MgSn3 (Pm-3m) (on the lattice of LaSn3) was studied in LDA (VWN) (remark: doubtful), where its mean density of states in a window of roughly ±0.2 eV centred on EF equals 0.553 states/eV per atom and its mean Fermi speed equals 7.518 10⁵ m/s.